At the DFT (r2SCAN) level, trigonal scandium indium nitride (Sc₅InN₆) (P3̄m1, #164) (remark: without LO-TO splitting) shows a highest optical phonon frequency at Γ of 662 1/cm.
According to GFN1-xTB (tight binding), orthorhombic In₄P₃Sb (Amm2, #38) (remark: without LO-TO splitting) has a highest optical phonon frequency at Γ of 328 1/cm.
At the DFT (PBEsol) level, tetragonal silver mercury indium selenide (AgHg₂InSe₄) (I4̄2m, #121) (-3% (001) biaxial strain, out-of-plane dimension fixed) (remark: without LO-TO splitting) shows a highest optical phonon frequency at Γ of 220 1/cm.
According to DFT (LDA), trigonal barium strontium sulfide (Ba₂SrS₃) (P3̄m1, #164) (remark: without LO-TO splitting) has a highest optical phonon frequency at Γ of 251 1/cm.
According to DFT (PBEsol), orthorhombic barium lead lutetium oxide (BaPbLu₄O₈) (Amm2, #38) ((001) biaxial strain, ε = -1.5%) (remark: without LO-TO splitting) has a highest optical phonon frequency at Γ of 593 1/cm.
According to PET-MAD-S 1.6 (machine-learned potential), monoclinic V₅Pt intermetallic (C2/m, #12) (same cell size and shape as Ta₅Pt) (remark: without LO-TO splitting) has a highest optical phonon frequency at Γ of 244 1/cm.
According to DFT (PBEsol), hexagonal Rb₄Na₂PAs (P6̄m2, #187) (remark: without LO-TO splitting) has a highest optical phonon frequency at Γ of 157 1/cm.
At the DFT (PBEsol) level, rhombohedral tin silicide (SnSi₃) (R3̄m, #166) (same cell size and shape as GeSi₃) (remark: without LO-TO splitting) shows a highest optical phonon frequency at Γ of 536 1/cm.
According to PET-OMat-S (machine-learned potential), tetragonal RhNi₃Zn₄ intermetallic (P4/mmm, #123) (remark: without LO-TO splitting) has a highest optical phonon frequency at Γ of 262 1/cm.
According to PET-OMat-S (machine-learned potential), orthorhombic Mg₂Cu₃In intermetallic (Cmmm, #65) (remark: without LO-TO splitting) has a highest optical phonon frequency at Γ of 278 1/cm.
According to HSEsol, MgPtPdAl (F-43m) (remark: without LO-TO splitting) has a highest optical phonon frequency at Γ of 322 1/cm.
According to DFT (PBEsol), tetragonal SnSi₄C₅ (I4̄, #82) (remark: without LO-TO splitting) has a highest optical phonon frequency at Γ of 816 1/cm.
At the rVV10 level, trigonal zirconium tungsten platinum sulfide (ZrWPtS₆) (P3m1, #156) (remark: without LO-TO splitting) shows a highest optical phonon frequency at Γ of 356 1/cm.
According to DFT (PBEsol), tetragonal cadmium mercury zinc sulfide (Cd₂Hg₂ZnS₅) (I4̄m2, #119) (-1.5% (001) biaxial strain, out-of-plane dimension fixed) (remark: without LO-TO splitting) has a highest optical phonon frequency at Γ of 305 1/cm.
At the DFT (r2SCAN) level, rhombohedral NiAuCd₂ intermetallic (R3m, #160) (remark: without LO-TO splitting) shows a highest optical phonon frequency at Γ of 225 1/cm.
According to DFT (PBEsol), tetragonal tungsten(VI) oxide (P4̄2₁m, #113) (+1.5% (001) biaxial strain, out-of-plane dimension fixed) (remark: without LO-TO splitting) has a highest optical phonon frequency at Γ of 1003 1/cm.